First-principles data

Compound  Space group  Functional  Result
As1 Cu1 O1 Pd1  P4/nmm, #129  LDA  density of states within about 0.2 eV of the Fermi energy 0.523 states/eV per atom
Ta4Nb2Al7  R3m  SevenNet-l3i5 (machine-learned potential)  bulk elastic modulus 160 GPa